Calculations on a substitutional Pd impurity at the Ag site (Pd$_{\mathrm{Ag}}$) (site 2 of 4) in Ag$_9$Ga$_2$Sn intermetallic (No. 123) (1 out of 18) with PBEsol (remark: doubtful) yield a near-Fermi-level density of states (DOS, window half-width ≈ 0.4 eV) of 0.339 states/eV per atom.
Calculations on BaRu$_2$AsP (No. 107) with HSE06 yield a near-Fermi-level density of states (DOS, window half-width ≈ 0.4 eV) of 0.262 states/eV per atom.